First-principles data

| formula | space group | system | theory | result |
|---|---|---|---|---|
| PbSnSe2Te | R3m | I substituting for Te, 1 in 7 | PBE+rVV10L | N(E) within ~0.4 eV of EF 0.489 states/eV per atom |
| MnFeAlGaF10 | Cm | - | r²SCAN+rVV10 | formation energy from the elements -3.07 eV/atom |